First-principles data

- P(CH3)3 adsorbed on Al-terminated θ-CuAl2(001) precovered with 10.9 Al per nm², 1.46 nm² cell: rev-vdW-DF2 smallest bond length between P of the adsorbate and Al of the surface 2.43 Å, maximum C-P bond length within the adsorbate 1.83 Å